1. In4Ga3P2As5 (R3m): r2SCAN meta-GGA volume 25 Å^3/atom
2. As4 Br3 Cl1 Se4 (Cm, no. 8): r2SCAN+D3(BJ) volume 25 Å^3/atom
3. Be1 Hg1 S2 (I-42d, no. 122): GGA-PBEsol volume 19 Å^3/atom
4. Mg2ZnS3 (Cc): r2SCAN meta-GGA volume 22 Å^3/atom